At the Boltzmann transport at a constant relaxation time (r²SCAN's bands fitted to HSE06's, with spin-orbit coupling) level, Hg2CdTe3 in Cc (temperature: 600, bands: hse06, doping: 19) shows a Seebeck coefficient with 10¹⁹ electrons per cm³ at 600 K from the bands alone of -71 μV/K, a conductivity mass with 10¹⁹ electrons per cm³ at 600 K of 0.09 mₑ, a complexity factor with 10¹⁹ electrons per cm³ at 600 K of 0.5, a peak power factor with electrons at 600 K for 10 fs of 1.7 μW/(cm K²), a peak power factor with electrons at 600 K for 10 fs along the best axis of 1.7 μW/(cm K²) and a ratio of the best axis's peak power factor with electrons at 600 K to the worst axis's at that doping of 1.0.